Crystal  Case  Method  Remark  Result
a-HfO2 functionalized with OH at 6.7 groups/nm²  Hf atom (in C6H18HfN3; bonded to 3 N, and to 2 O of the surface) of the adsorbed product of the step O-H* + Hf(NMe2)4 → O-Hf(NMe2)3* + HNMe2, coverage 0.84 per nm²  PBEsol ΔSCF on r2SCAN+rVV10 geometries  its lab check passed, but had no case like this; one small patch, and a learned potential made the glass; the product may have lower forms; less sure for a transition metal in a compound  core-level Hf 4f7/2 binding-energy shift (relative to the substrate's own line) -0.51 eV
a-SiO2 functionalized with OH at 4.1 groups/nm²  Hf atom (in C6H16HfN2; bonded to 2 N, and to 2 O of the surface) of the adsorbed product of the step O-H* + O-Hf(NEtMe)3* → (O)2Hf(NEtMe)2* + HNEtMe (earlier: Hf(NEtMe)4 binds at O-H and loses NEtMe as HNEtMe), coverage 0.69 per nm²  HSE06 ΔSCF on r2SCAN+rVV10 geometries  not checked against measurements; one small patch, and a learned potential made the glass; the surface is metastable, as it has a lower form; the product may have lower forms; less sure for a transition metal in a compound  core-level Hf 4f7/2 binding-energy shift (relative to Hf bonded to 4 N in gaseous Hf(NEtMe)4) 1.41 eV